Calculated properties

1. α-cristobalite SiO2(101) with 4.9 single silanols per nm², reaction O-Sb(NMe2)2* + H2O + H2O → O-Sb(NMe2)(OH)* + HNMe2 + H2O (co-reactant's ligand exchange; following O-H* + Sb(NMe2)3 → O-Sb(NMe2)2* + HNMe2; the grafted Sb is bonded to one O of the surface), 1.63 nm² cell: r2SCAN+rVV10 length of the new Sb-O bond in the product 1.96 Å